Relaxed structures from a DFT study of the step O-H* + AlMe3 → O-AlMe2* + CH4 on amorphous InGaZnO4 with 6.9 OH per nm²

They can include metastable forms, forms that only their symmetry keeps from distorting, and reference structures, such as a clean host or a free molecule. Many lattices were held, and may come from another functional. Learned potentials proposed many of the starting structures, and made any amorphous part.

A slab (12 Ga, 14 H, 12 In, 55 O and 12 Zn atoms), relaxed in rev-vdW-DF2 with the first 49 atoms held:
105
Lattice="10.829 0 0 0.3179 10.7511 0 0 0 22" pbc="T T F"
H 6.159 1.301 4.788
H 9.985 6.903 4.75
O 6.706 1.677 5.482
H 1.831 8.44 5.487
O 10.09 6.826 5.7
O 8.868 9.608 5.8
H 6.772 5.285 5.884
O 2.513 8.651 6.131
H 3.297 10.146 6.311
O 6.423 4.947 6.713
Zn 3.717 7.121 6.652
Zn 6.086 3.032 6.78
O 2.601 5.678 6.766
Zn 0.766 6.134 6.838
Ga 9.493 8.29 6.821
In 7.698 0.346 6.874
O 3.888 10.652 6.912
O 5.386 7.717 7.192
O 0.259 7.92 7.801
O 4.489 2.702 7.864
Ga 4.83 9.322 7.923
O 7.258 2.042 8.019
O 1.716 3.176 7.993
Zn 1.709 9.127 7.986
H 9.552 5.044 8.146
O 6.345 10.305 8.126
In 2.622 1.39 8.152
O 10.501 5.272 8.197
O 8.415 7.617 8.2
In 3.377 4.463 8.328
In 6.727 6.307 8.395
O 9.246 10.389 8.537
O 0.994 0.127 8.631
O 3.435 8.629 8.993
In 5.629 1.426 9.35
O 4.987 5.459 9.332
Ga 10.218 0.599 9.431
O 8.09 4.944 9.369
O 9.913 2.411 9.484
Zn 8.079 2.971 9.499
In 7.68 9.351 9.533
In 0.573 3.853 9.64
In 10.23 7.105 9.588
O 3.678 0.929 9.87
O 2.184 5.177 9.933
Zn 4.381 7.154 10.131
O 6.287 7.765 10.135
O 6.467 2.804 10.714
Zn 2.419 8.977 10.718
O 0.552 8.515 10.659
O 6.554 0.056 10.755
O 1.544 2.374 10.924
O 10.416 5.535 10.991
Zn 5.642 4.563 11.073
Ga 8.677 4.973 11.217
O 9.946 0.351 11.303
O 8.759 8.309 11.259
Ga 2.911 1.192 11.652
O 3.297 7.31 11.665
Ga 7.086 7.54 11.851
Ga 10.284 9.341 11.911
O 8.903 3.292 12.019
O 7.166 5.7 12.008
In 2.276 5.426 12.07
O 3.046 10.099 12.099
In 10.761 2.172 12.272
In 6.567 1.259 12.389
O 4.261 4.626 12.476
O 4.463 1.649 12.692
Zn 4.094 8.595 12.939
O 6.01 8.431 13.033
O 1.642 1.322 13.289
O 0.976 4.083 13.365
Ga 4.737 3.251 13.594
O 1.312 6.65 13.638
O 10.78 9.615 13.689
O 6.613 2.934 13.844
O 7.416 0.024 13.894
Ga 8.415 3.403 13.851
Zn 1.908 10.28 14.048
H 1.893 7.295 14.125
O 9.756 2.139 14.305
O 9.121 5.013 14.381
Ga 6.899 9.221 14.48
Zn 9.196 0.333 14.595
Ga 0.23 5.399 14.601
O 2.954 8.677 14.568
O 8.272 8.013 14.734
In 1.515 2.558 14.95
O 3.663 3.164 15.147
Zn 10.247 8.469 15.197
H 3.562 8.842 15.322
Ga 8.488 6.353 15.544
H 3.736 3.943 15.729
O 5.609 9.377 15.783
O 1.483 0.671 15.9
O 10.346 6.69 15.881
O 1.031 4.316 16.047
H 5.538 10.29 16.111
O 10.071 10.167 16.263
H 0.657 0.419 16.37
O 7.199 5.722 16.641
H 0.536 4.351 16.884
H 6.625 6.45 16.938
H 9.43 10.12 16.993

A slab (1 Al, 2 C, 12 Ga, 19 H, 12 In, 55 O and 12 Zn atoms), relaxed in r2SCAN+rVV10 with the first 49 atoms held:
113
Lattice="10.829 0 0 0.3179 10.7511 0 0 0 24" pbc="T T F"
H 6.159 1.301 4.788
H 9.985 6.903 4.75
O 6.706 1.677 5.482
H 1.831 8.44 5.487
O 10.09 6.826 5.7
O 8.868 9.608 5.8
H 6.772 5.285 5.884
O 2.513 8.651 6.131
H 3.297 10.146 6.311
O 6.423 4.947 6.713
Zn 3.717 7.121 6.652
Zn 6.086 3.032 6.78
O 2.601 5.678 6.766
Zn 0.766 6.134 6.838
Ga 9.493 8.29 6.821
In 7.698 0.346 6.874
O 3.888 10.652 6.912
O 5.386 7.717 7.192
O 0.259 7.92 7.801
O 4.489 2.702 7.864
Ga 4.83 9.322 7.923
O 7.258 2.042 8.019
O 1.716 3.176 7.993
Zn 1.709 9.127 7.986
H 9.552 5.044 8.146
O 6.345 10.305 8.126
In 2.622 1.39 8.152
O 10.501 5.272 8.197
O 8.415 7.617 8.2
In 3.377 4.463 8.328
In 6.727 6.307 8.395
O 9.246 10.389 8.537
O 0.994 0.127 8.631
O 3.435 8.629 8.993
In 5.629 1.426 9.35
O 4.987 5.459 9.332
Ga 10.218 0.599 9.431
O 8.09 4.944 9.369
O 9.913 2.411 9.484
Zn 8.079 2.971 9.499
In 7.68 9.351 9.533
In 0.573 3.853 9.64
In 10.23 7.105 9.588
O 3.678 0.929 9.87
O 2.184 5.177 9.933
Zn 4.381 7.154 10.131
O 6.287 7.765 10.135
O 6.467 2.804 10.714
Zn 2.419 8.977 10.718
O 0.547 8.527 10.634
O 6.553 0.066 10.738
O 1.531 2.341 11.039
Zn 5.677 4.567 11.024
O 10.424 5.546 10.963
Ga 8.694 4.987 11.199
O 8.741 8.306 11.223
O 9.983 0.356 11.291
Ga 2.943 1.227 11.589
O 3.277 7.362 11.64
Ga 7.077 7.537 11.831
Ga 10.236 9.346 11.845
O 8.93 3.301 11.919
In 2.281 5.459 12.036
O 7.17 5.711 11.955
O 2.962 10.18 12.079
O 4.242 4.654 12.341
In 6.509 1.274 12.368
In 10.751 2.159 12.378
O 4.401 1.719 12.665
O 5.969 8.454 12.949
Zn 4.071 8.609 12.92
O 1.009 4.092 13.289
Ga 4.754 3.361 13.527
O 1.292 6.634 13.586
O 10.708 9.573 13.612
O 1.436 1.274 13.661
O 6.589 2.995 13.694
Ga 8.364 3.445 13.722
Zn 1.791 10.145 13.749
O 7.364 0.02 13.819
O 9.101 5.081 14.108
H 1.833 7.277 14.09
O 9.575 2.147 14.218
Ga 6.836 9.241 14.4
Ga 10.98 5.393 14.486
O 2.897 8.725 14.503
Zn 9.126 0.355 14.567
O 8.189 8.022 14.628
In 1.831 2.82 14.9
O 3.836 3.49 15.089
Zn 10.155 8.474 15.14
H 3.518 8.963 15.216
Ga 8.436 6.338 15.342
O 5.475 9.408 15.605
O 10.259 6.688 15.74
H 6.087 1.301 15.84
O 0.668 4.23 15.935
O 10.035 10.15 16.143
H 5.531 10.238 16.091
O 7.153 5.519 16.288
H 6.463 6.12 16.587
O 2.671 1.869 16.674
C 5.854 1.774 16.802
Al 4.226 2.881 16.754
H 0.914 4.657 16.761
H 9.482 10.179 16.928
H 6.715 2.413 17.037
H 2.138 1.644 17.44
H 5.822 0.997 17.578
H 3.227 5.02 17.85
C 3.996 4.283 18.112
H 4.927 4.844 18.259
H 3.726 3.882 19.097

A slab (1 Al, 2 C, 12 Ga, 19 H, 12 In, 55 O and 12 Zn atoms), relaxed in rev-vdW-DF2 with the first 49 atoms held:
113
Lattice="10.829 0 0 0.3179 10.7511 0 0 0 24" pbc="T T F"
H 6.159 1.301 4.788
H 9.985 6.903 4.75
O 6.706 1.677 5.482
H 1.831 8.44 5.487
O 10.09 6.826 5.7
O 8.868 9.608 5.8
H 6.772 5.285 5.884
O 2.513 8.651 6.131
H 3.297 10.146 6.311
O 6.423 4.947 6.713
Zn 3.717 7.121 6.652
Zn 6.086 3.032 6.78
O 2.601 5.678 6.766
Zn 0.766 6.134 6.838
Ga 9.493 8.29 6.821
In 7.698 0.346 6.874
O 3.888 10.652 6.912
O 5.386 7.717 7.192
O 0.259 7.92 7.801
O 4.489 2.702 7.864
Ga 4.83 9.322 7.923
O 7.258 2.042 8.019
O 1.716 3.176 7.993
Zn 1.709 9.127 7.986
H 9.552 5.044 8.146
O 6.345 10.305 8.126
In 2.622 1.39 8.152
O 10.501 5.272 8.197
O 8.415 7.617 8.2
In 3.377 4.463 8.328
In 6.727 6.307 8.395
O 9.246 10.389 8.537
O 0.994 0.127 8.631
O 3.435 8.629 8.993
In 5.629 1.426 9.35
O 4.987 5.459 9.332
Ga 10.218 0.599 9.431
O 8.09 4.944 9.369
O 9.913 2.411 9.484
Zn 8.079 2.971 9.499
In 7.68 9.351 9.533
In 0.573 3.853 9.64
In 10.23 7.105 9.588
O 3.678 0.929 9.87
O 2.184 5.177 9.933
Zn 4.381 7.154 10.131
O 6.287 7.765 10.135
O 6.467 2.804 10.714
Zn 2.419 8.977 10.718
O 0.539 8.533 10.652
O 6.529 0.051 10.765
O 10.434 5.544 10.987
O 1.535 2.354 11.079
Zn 5.654 4.562 11.058
Ga 8.69 4.984 11.218
O 9.967 0.366 11.312
O 8.738 8.304 11.253
Ga 2.954 1.221 11.614
O 3.277 7.349 11.654
Ga 7.068 7.539 11.853
Ga 10.24 9.351 11.895
O 8.922 3.307 11.988
O 7.158 5.703 11.987
In 2.258 5.442 12.07
O 2.956 10.167 12.11
In 6.532 1.27 12.403
In 10.754 2.16 12.436
O 4.235 4.651 12.403
O 4.412 1.703 12.712
O 5.981 8.431 13.025
Zn 4.072 8.579 12.959
O 0.996 4.09 13.368
Ga 4.736 3.35 13.603
O 1.282 6.65 13.635
O 1.451 1.27 13.718
O 10.703 9.576 13.676
O 6.585 2.98 13.768
Ga 8.361 3.471 13.809
Zn 1.807 10.135 13.828
O 7.354 0.015 13.903
O 9.076 5.118 14.229
H 1.857 7.27 14.154
O 9.59 2.17 14.307
Ga 6.811 9.235 14.508
Ga 10.981 5.408 14.576
O 2.918 8.701 14.568
Zn 9.097 0.387 14.687
O 8.167 8.045 14.866
In 1.81 2.8 15.004
O 3.832 3.475 15.187
Zn 10.159 8.499 15.239
H 3.576 8.963 15.26
Ga 8.445 6.337 15.542
O 5.404 9.428 15.68
O 10.296 6.707 15.864
H 6.14 1.329 15.981
O 0.644 4.22 16.049
H 5.456 10.278 16.155
O 10.092 10.197 16.251
O 7.204 5.488 16.538
O 2.671 1.815 16.772
H 0.973 4.67 16.847
Al 4.222 2.868 16.874
H 6.523 6.098 16.869
C 5.872 1.778 16.954
H 9.521 10.202 17.037
H 6.72 2.43 17.234
H 2.117 1.591 17.538
H 5.823 0.977 17.716
H 3.155 5.02 17.917
C 3.928 4.288 18.218
H 4.854 4.864 18.392
H 3.625 3.887 19.202

A slab (1 Al, 2 C, 12 Ga, 19 H, 12 In, 55 O and 12 Zn atoms), relaxed in PBEsol with the first 49 atoms held:
113
Lattice="10.829 0 0 0.3179 10.7511 0 0 0 24" pbc="T T F"
H 6.159 1.301 4.788
H 9.985 6.903 4.75
O 6.706 1.677 5.482
H 1.831 8.44 5.487
O 10.09 6.826 5.7
O 8.868 9.608 5.8
H 6.772 5.285 5.884
O 2.513 8.651 6.131
H 3.297 10.146 6.311
O 6.423 4.947 6.713
Zn 3.717 7.121 6.652
Zn 6.086 3.032 6.78
O 2.601 5.678 6.766
Zn 0.766 6.134 6.838
Ga 9.493 8.29 6.821
In 7.698 0.346 6.874
O 3.888 10.652 6.912
O 5.386 7.717 7.192
O 0.259 7.92 7.801
O 4.489 2.702 7.864
Ga 4.83 9.322 7.923
O 7.258 2.042 8.019
O 1.716 3.176 7.993
Zn 1.709 9.127 7.986
H 9.552 5.044 8.146
O 6.345 10.305 8.126
In 2.622 1.39 8.152
O 10.501 5.272 8.197
O 8.415 7.617 8.2
In 3.377 4.463 8.328
In 6.727 6.307 8.395
O 9.246 10.389 8.537
O 0.994 0.127 8.631
O 3.435 8.629 8.993
In 5.629 1.426 9.35
O 4.987 5.459 9.332
Ga 10.218 0.599 9.431
O 8.09 4.944 9.369
O 9.913 2.411 9.484
Zn 8.079 2.971 9.499
In 7.68 9.351 9.533
In 0.573 3.853 9.64
In 10.23 7.105 9.588
O 3.678 0.929 9.87
O 2.184 5.177 9.933
Zn 4.381 7.154 10.131
O 6.287 7.765 10.135
O 6.467 2.804 10.714
Zn 2.419 8.977 10.718
O 0.548 8.527 10.636
O 6.542 0.063 10.743
O 1.526 2.34 11.046
Zn 5.681 4.568 11.039
O 10.427 5.548 10.964
Ga 8.695 4.987 11.192
O 8.742 8.308 11.23
O 9.976 0.358 11.29
Ga 2.938 1.222 11.593
O 3.278 7.352 11.635
Ga 7.076 7.532 11.83
Ga 10.244 9.35 11.85
O 8.931 3.317 11.945
In 2.295 5.438 12.048
O 7.177 5.706 11.966
O 2.964 10.17 12.083
In 6.502 1.256 12.383
In 10.746 2.152 12.386
O 4.26 4.649 12.374
O 4.402 1.706 12.67
Zn 4.072 8.588 12.918
O 5.969 8.42 12.972
O 0.989 4.086 13.303
Ga 4.749 3.337 13.553
O 1.35 6.604 13.623
O 10.71 9.571 13.622
O 1.449 1.267 13.655
O 6.588 2.964 13.73
Ga 8.362 3.444 13.747
Zn 1.803 10.137 13.766
O 7.634 10.749 13.87
H 1.896 7.273 14.12
O 9.567 2.125 14.221
O 9.085 5.061 14.226
Ga 6.803 9.203 14.447
Ga 0.165 5.401 14.521
O 2.917 8.717 14.504
Zn 9.08 0.35 14.59
O 8.159 8.01 14.753
In 1.818 2.814 14.907
O 3.839 3.434 15.125
Zn 10.125 8.495 15.151
H 3.597 8.97 15.185
Ga 8.467 6.329 15.475
O 5.398 9.368 15.61
O 10.303 6.718 15.761
H 6.045 1.228 15.937
O 0.683 4.234 15.973
H 5.463 10.21 16.101
O 10.013 10.166 16.166
O 7.26 5.585 16.565
O 2.579 1.843 16.703
Al 4.167 2.814 16.816
H 1.059 4.684 16.75
H 6.573 6.226 16.816
C 5.728 1.612 16.927
H 9.402 10.158 16.92
H 6.6 2.156 17.335
H 1.992 1.713 17.464
H 5.547 0.76 17.612
H 3.185 4.983 17.93
C 3.963 4.233 18.168
H 4.913 4.788 18.277
H 3.724 3.828 19.169
